DFT results

crystal, space group, system, method, remark, surface formation energy [J/m^2], lab value
(101)-oriented CsMn2P2 surface, No. 139, 11.1 Å film, MACE-MPA-0 (machine-learned potential), -, 0.81, -
V3B4, Immm, "(100) surface, 5.9 Å film", PET-MAD-S 1.6 (machine-learned potential), -, 4.06, -
ZnTi4As4Se, I4/mmm, "(001) surface, 7.6 Å film", DFT-PBEsol, -, 0.75, -
(010)-oriented Pb4SnSe5 surface, No. 166, 4.3 Å film, SevenNet-l3i5 (machine-learned potential), -, 0.15, -
(10-10)-oriented Ru2B3 surface, No. 194, 10.0 Å film, r2SCAN+D3(BJ)-ATM, -, 2.88, -
(11-20)-oriented MgZrSb2 surface, No. 166, 4.0 Å film, DFT-PBEsol, -, 0.72, -
(100)-oriented IrPtGe2 surface, No. 31, 5.5 Å film, MACE-MPA-0 (machine-learned potential), -, 1.29, -
α-ZrSi, Pnma, "(001) surface, 10.6 Å film", PET-MAD-S 1.6 (machine-learned potential), -, 2.32, -
(110)-oriented L10-ordered MnGa surface, -, 15.3 Å film, DFT-PBEsol, doubtful: it includes the strain energy of another functional's geometry, 1.77, -
(0001)-oriented WSn2 surface, No. 180, 10.0 Å film, DFT-PBE, -, 0.86, -
IrCoGeSi, P21, "(100) surface, 13.9 Å film", DFT-PBE, -, 1.54, -
(0001)-oriented dhcp Al surface, No. 194, 11.7 Å film, DFT-PBEsol, doubtful: it includes the strain energy of another functional's geometry, 1.05, "Al (Fm-3m): mean surface energy = 1.14 J/m² (at 23-32% of melting temperature, possibly oxidized surface, void annealing)"
(100)-oriented Zr4AgCu surface, No. 12, 5.7 Å film, DFT-PBEsol, -, 2.32, -
(11-20)-oriented RbO3Br surface, No. 160, 12.3 Å film, WC, doubtful: it includes the strain energy of another functional's geometry, 0.15, -
(110)-oriented L10 NiAu surface, -, 10.4 Å film, DFT-PBE, -, 1.31, -
(0001)-oriented alpha-quartz SiO2 surface, No. 154, 9.1 Å film, DFT-PBE, doubtful: it includes the strain energy of another functional's geometry, 2.22, "SiO2 (quartz, P3121): mean surface energy = 0.78 J/m² (powder)"